HSE06, as a correction to r²SCAN predicts that a Sc2TiO5(1-30) slab (No. 1) (remark: a learned potential puts a cut that couldn't be used 0.10 J/m² lower) has an electron affinity by HSE06 of 2.13 eV and an ionisation energy by HSE06 of 7.17 eV.

r²SCAN gives Co5Pt6Si (No. 123) an energy of formation of -0.22 eV/atom.

RPBE gives a Ni3SbAs(011) slab (No. 62) (slab: large) an adsorption energy of H by RPBE of -0.04 eV, an adsorption energy of O by RPBE of 1.24 eV and an adsorption energy of H less that of O by RPBE of -1.28 eV.

r²SCAN+rVV10 gives the (0001) surface of Ga4Se3S (P63mc) (another cut) a surface energy of 0.13 J/m2.

r²SCAN+rVV10 gives GaAsO3 (No. 2) a barrier to sliding of 6.96 meV/Å² and a barrier to sliding, at the harder gap if there are two of 6.96 meV/Å².

r²SCAN predicts that a Ni7Si(100) slab (No. 212) has a work function of 4.92 eV.

HSEsol gives CaTa2O4 (Pbcm) a calculated band gap of 2.18 eV.

r²SCAN gives a dilute Cu impurity in pentatungsten trisilicide (No. 129) a heat of solution of Cu of 1.10 eV, a heat of solution of Cu at saturation of 1.10 eV, a change of volume by one atom of Cu of -0.3 Å³ and an excess of the heat at saturation over that from the element of 0.00 eV.

B3LYP gives LiPa3O8 (No. 139) a calculated least direct gap of 4.45 eV, a density of 8.95 g/cm³ and an energy above competing phases of 17 meV/atom.

r²SCAN gives monazite-type bismuth phosphate (No. 14) an electronic permittivity by r2SCAN of 4.18.

r²SCAN gives the (10-3) surface of Ti4TaW5N10 (Cm) a surface energy of 2.74 J/m2.

r²SCAN gives the (011) surface of La15RuO16Se4S8 (Pmm2) a surface energy of 0.82 J/m2.